Computed values

MgHf₂O₅ [Cmcm], (010) surface, slab thickness = 10.3 Å; HSE06@PBE; electron affinity: 3.21 eV
La₂Pd₆P [R3̄m], (0001) surface, slab thickness = 17.0 Å; DFT (PBEsol); surface energy: 1.13 J/m²
Hf₂Au₃ [P4/nmm], (100) surface, slab thickness = 5.3 Å; r2SCAN meta-GGA; work function: 4.05 eV
Ti₅Sn₃ [P6₃/mcm], Be on the Sn site (Be_Sn), substituted fraction x = 1/12; r2SCAN meta-GGA; substitution energy: 1.09 eV
ordered Zr₀.₆Ti₀.₄N [I4/mmm], neutral Ti antisite on the Zr site (Ti_Zr) (site 2 of 2), calculated in a cell of 50 atoms; r²SCAN+D3(BJ)-ATM; density of states within about 0.4 eV of the Fermi level: 0.406 states/eV per atom
Sr₃Al₂MoO₉ [P3̄m1], N on the O site (N_O) (next to 1 Al and 1 Mo), 11.1% N substitution; HSE06 hybrid DFT; theoretical gap between filled and empty levels: 0.000 eV
Zn₄B₆O₁₃ [I4̄3m], Cd on the Zn site (Cd_Zn), substituted fraction x = 1/8; r2SCAN meta-GGA; lattice constant a: 7.503 Å; mean distance from the doped site to its 4 nearest neighbours: 2.143 Å; change in volume per atom: 1.642 %
Ta4Ir5Zn [P4/mmm]; optPBE-vdW; density of states within about 0.2 eV of the Fermi level: 0.733 states/eV per atom
Mg₂NbPd₃ [P4/mmm], (110) surface, slab thickness = 8.2 Å; DFT (PBEsol); surface energy: 1.65 J/m²
ordered Ta₀.₅Nb₀.₅C [P6̄m2]; GAM (remark: doubtful: the k-mesh, or the interpolation on it, may be too coarse); density of states within about 0.4 eV of the Fermi level: 0.392 states/eV per atom
VRhNiZn [P4mm], (110) surface, slab thickness = 5.7 Å; r2SCAN meta-GGA; density of states within about 0.2 eV of the Fermi level: 0.822 states/eV per atom
RbScCr2O8 [C2/m], F substituting for O (site 1 of 3), 1 in 24; DFT (PBEsol); net spin moment of the cell: 1 μB; largest spin moment on one atom: 0.666 μB
InAl₂P₃ [R3], Pb on the Al site (Pb_Al) (site 1 of 2), substituted fraction x = 1/16; HSE06 hybrid DFT; theoretical widest gap near the Fermi level: 1.119 eV; theoretical gap between filled and empty levels: 0.455 eV; net spin moment of the cell: 1 μB; largest spin moment on one atom: 0.172 μB
Na2AgAuTe2 [P-6m2], (11-20) surface, 9.3 Å film; DFT (PBEsol); theoretical band gap: 1.93 eV
Mn₂Fe₂NiPd₂ [I4mm]; DFT (PBEsol); volume: 12.1 Å³ per atom
In₃Al₃PAs₅ [Pm], Si on the Al site (Si_Al) (next to 3 As and 1 P), substituted fraction x = 1/6; r2SCAN meta-GGA (remark: doubtful); net spin moment of the cell: 0.407 μB; largest spin moment on one atom: 0.082 μB